GeSi3 (P-4m2, no. 115), substitutional Fe impurity at the Si site (Fe(Si)), at the 2g position of the ordered alloy, a site surrounded by 2 Si and 2 Ge atoms at 2.38 Å on average by DD-RSH-CAM (remark: this method missed its lab check on levels) -> classical barrier to nonradiative capture (electron capture at charge 0) 0.49 eV